Compound; Space group; System; Functional; Remark; Result
rhombohedral TiBaO3; -; Ce at the Ti position (Ce_Ti); DD-RSH-CAM; this charge state isn't settled; "distance between Ce and its nearest neighbor O in the +1 charge state 2.15 Å; Δr(Ce) from the lattice site, q = +1 0.19 Å; distance between Ce and its nearest neighbor O in the 0 charge state 2.15 Å; Δr(Ce) from the lattice site, q = 0 0.19 Å"
α-BeO; -; Ce at the Be position (Ce_Be); r²SCAN; -; "distance between Ce and its nearest neighbor O in the -1 charge state 2.16 Å; Δr(Ce) from the lattice site, q = -1 0.23 Å; distance between Ce and its nearest neighbor O in the -2 charge state 2.16 Å; Δr(Ce) from the lattice site, q = -2 0.26 Å; distance between Ce and its nearest neighbor O in the -3 charge state 2.17 Å; Δr(Ce) from the lattice site, q = -3 0.33 Å"
monoclinic ZrO2; P2_1/c; Ce at the Zr position (Ce_Zr); r²SCAN; this charge state isn't settled; "distance between Ce and its nearest neighbor O in the +2 charge state 2.13 Å; Δr(Ce) from the lattice site, q = +2 0.19 Å"